Computed values

Crystal & Space group & System & Theory & Remark & Result & measured \\
\hline
SiC & P21/m & at 2.5 GPa & HSE & - & density of states within about 0.2 eV of the Fermi level 0.119 states/eV per atom & - \\
CoHfNbSi2 & C2/m & +3% biaxial strain in the (010) plane, other dimensions held & GGA-PBEsol & - & density of states within about 0.2 eV of the Fermi level 0.641 states/eV per atom; energy relative to the unstrained cell 34.19 meV/atom; mean in-plane stress, positive in tension 11.64 GPa & - \\
Hf2S4SnTe2 & P3m1 & -2.4% biaxial strain in the (0001) plane & r2SCAN-L & - & density of states within about 0.2 eV of the Fermi level 0.268 states/eV per atom & - \\
Cs2Lu2Bi2S & I4/mmm & - & GGA-PBEsol & - & density of states within about 0.2 eV of the Fermi level 0.285 states/eV per atom & - \\
PtS2 & Pnnm & - & LDA & - & density of states within about 0.2 eV of the Fermi level 0.459 states/eV per atom & - \\
Mn2MoS2Se4 & P3m1 & - & r2SCAN+rVV10 & - & density of states within about 0.2 eV of the Fermi level 0.216 states/eV per atom; spin polarisation near the Fermi level 96.61 %; largest spin moment on one atom 3.411 μB & - \\
L12 Ni3Fe & Pm-3m & +4.5% biaxial strain in the (111) plane, other dimensions held & HSE & - & density of states within about 0.2 eV of the Fermi level 0.161 states/eV per atom; spin polarisation near the Fermi level 66.58 %; largest spin moment on one atom 3.609 μB; energy relative to the unstrained cell 57.37 meV/atom; mean in-plane stress, positive in tension 15.91 GPa & unstrained Ni3Fe (Cu3Au type, Pm-3m): ordered moment = 2.97 μB (for Fe, ordered, neutron diffraction) \\
B3Ta3W & R3m & - & optB88-vdW & - & density of states within about 0.2 eV of the Fermi level 0.438 states/eV per atom & - \\
MoSi2 & P4/mmm & - & r²SCAN & - & density of states within about 0.2 eV of the Fermi level 0.568 states/eV per atom; mean Fermi velocity 3.289 10⁵ m/s & - \\
As2BaCo6 & P4/mmm & - & HSE & - & density of states within about 0.2 eV of the Fermi level 0.243 states/eV per atom; spin polarisation near the Fermi level -5.54 %; largest spin moment on one atom 2.027 μB & - \\
CuInPd4 & F-43m & on the lattice of Ni4CuIn & r²SCAN & - & density of states within about 0.2 eV of the Fermi level 0.370 states/eV per atom & - \\
NbRh5V4 & P4/mmm & +2.4% uniaxial strain along [100] & optPBE-vdW & - & density of states within about 0.2 eV of the Fermi level 1.136 states/eV per atom & - \\
Al2FeHg2Mn3 & Fmmm & on the lattice of Mn3FeZn2Al2 & r²SCAN & - & density of states within about 0.2 eV of the Fermi level 0.393 states/eV per atom; spin polarisation near the Fermi level -19.00 %; shear modulus (Hill average) 90.99 GPa; Young's modulus (Hill average) 237.2 GPa; largest spin moment on one atom 3.202 μB; Poisson's ratio (Hill average) 0.303 & - \\
Al5Ir3Pt2 & P4/mmm & +2% biaxial strain in the (001) plane, other dimensions held & HSE & - & density of states within about 0.2 eV of the Fermi level 0.179 states/eV per atom & - \\
Cu4GeTe5 & R-3m & - & GGA-PBEsol & doubtful & density of states within about 0.2 eV of the Fermi level 0.525 states/eV per atom & - \\
Fe7TiZr & Cm & - & r²SCAN & doubtful & density of states within about 0.2 eV of the Fermi level 0.636 states/eV per atom; spin polarisation near the Fermi level -33.98 %; largest spin moment on one atom 2.509 μB & - \\
Ag2BaSiZn & Imm2 & - & HISS & - & density of states within about 0.2 eV of the Fermi level 0.257 states/eV per atom & - \\
Ge3S2Te4 & P3m1 & at 2 GPa & vdW-DF3-opt2 & - & density of states within about 0.2 eV of the Fermi level 0.640 states/eV per atom & - \\
Au4CuBi4 & I-42m & at 2 GPa & HSE & - & density of states within about 0.2 eV of the Fermi level 0.393 states/eV per atom & - \\
Cu3Mo3Pt2 & R32 & - & vdW-DF-cx & - & density of states within about 0.2 eV of the Fermi level 0.556 states/eV per atom & - \\
MnCu4Hg5 & P4/mmm & -2.4% biaxial strain in the (001) plane & r²SCAN & - & density of states within about 0.2 eV of the Fermi level 0.301 states/eV per atom; spin polarisation near the Fermi level -8.39 %; largest spin moment on one atom 4.119 μB; mean in-plane stress, positive in tension -1.974 GPa & - \\
HoIn2O4Cl & P4/mmm & - & GGA-PBEsol & - & density of states within about 0.2 eV of the Fermi level 0.937 states/eV per atom; spin polarisation near the Fermi level -94.75 %; largest spin moment on one atom 3.935 μB & - \\
MgNiSc2 & P4/mmm & - & HSE & - & density of states within about 0.2 eV of the Fermi level 0.501 states/eV per atom; mean Fermi velocity 6.603 10⁵ m/s & - \\
MgIrRhAl & F-43m & +3% biaxial strain in the (001) plane, other dimensions held & SOGGA & - & density of states within about 0.2 eV of the Fermi level 0.292 states/eV per atom; mean Fermi velocity 8.607 10⁵ m/s; energy relative to the unstrained cell 31.48 meV/atom; mean in-plane stress, positive in tension 11.60 GPa & - \\